Formula & Symmetry & System & Theory & Result \\
\hline
Pt3Pd & P63/mmc & (0001) surface, 4.6 Å film & r²SCAN+SOC & DOS within ~0.2 eV of E_F 1.668 states/eV per atom \\
CoPTe(010) & Pca2₁ & film thickness 11.6 Å & GW (G0W0@PBE) & calculated bandgap 0.84 eV \\
AgAl₂Sc₂ & P4/mbm & Au incorporated on the Ag sublattice, substitution level 1/6 & DFT-r2SCAN & lattice parameter a 6.707 Å; c-axis lattice parameter 4.341 Å; avg. dopant–NN distance (4 neighbors) 2.593 Å; change in average atomic volume -0.420 % \\
CoPt2Ni & Pmm2 & (110) surface, 6.5 Å film & DFT-PBEsol & E_vac − E_F 5.47 eV \\